Computed values

Within r²SCAN, SrCa$_2$Ga$_2$ in P4/mbm is found to have a volume-normalised absorption cross-section of a small spherical particle in water over 400–700 nm of 37 μm²/μm³ and a volume-normalised absorption cross-section of a small spherical particle in water over 700–1350 nm of 5.7 μm²/μm³.
Within r²SCAN+U+rVV10, Mg$_2$MnI$_6$ in P-31m is found to have a net spin moment of 0.0 μB/atom.
Within r²SCAN, DyOs2Si2 in I4/mmm is found to have a volume-normalised absorption cross-section of a small spherical particle in water over 400–700 nm of 18 μm²/μm³ and a volume-normalised absorption cross-section of a small spherical particle in water over 700–1350 nm of 8.4 μm²/μm³.
CuAlIBr3 in P1 was studied in r²SCAN + SOC, where its VB spin splitting equals 0.00 meV, its valence-band linear Rashba/Dresselhaus spin-splitting coefficient equals 0.08 eV Å, its spin splitting Δ$_{CB}$ equals 0.00 meV and its CB spin-splitting coefficient α equals 0.13 eV Å.
Y$_4$Ni$_3$Pt in Pm was studied in r²SCAN, where its average Bader volume of Y equals 16.5 Å³, its average Bader volume of Ni equals 23.2 Å³ and its average Bader volume of Pt equals 29.7 Å³.
ordered Hg$_{0.5}$Cd$_{0.5}$Te in Pnma was studied in r²SCAN+rVV10, where its b-axis hole effective mass equals 0.13 m₀, its hole eff. mass (a direction) equals 1.3 m₀ and its m$_h$* along c equals 1.8 m₀.
Within r²SCAN+rVV10, PuCl$_2$F in R3m is found to have an energy above the hull (EAH) of 43 meV atom⁻¹, a crystal binding energy relative to isolated atoms of 4.84 eV per atom and a calculated density of 6.10 g/cm^3.
La$_4$IrO$_7$ in C2/m was studied in HSE, where its calculated E$_g$ equals 0.0 eV.